DFT results

1. HfNb15 [Pm-3m]: PBEsol + SOC plasma energy ħω_p 7.3 eV, RMS Fermi speed 0.50 ×10⁶ m/s, D(EF) including both spins 1.48 per eV per atom, electron-phonon interaction constant λel-ph 1.47, electron–phonon transport coupling constant λtr 1.39, median phonon energy weighted by α_tr²F(ω)/ω 15 meV
2. Mn4SiO4(TeO3)Cl2 [P21/m]: r2SCAN+U+rVV10 and HSE06 ωLO,max 983 cm-1
3. Na5VO5 [Pbcm]: r2SCAN ωLO,max 898 cm-1
4. BaTe2F10 [C2/c], holes: HSE06 + SOC S (600 K, doping 1e+18 cm⁻³) 790 μV/K, S (600 K, doping 1e+19 cm⁻³) 591 μV/K, S (600 K, doping 1e+20 cm⁻³) 393 μV/K, S (600 K, doping 1e+21 cm⁻³) 194 μV/K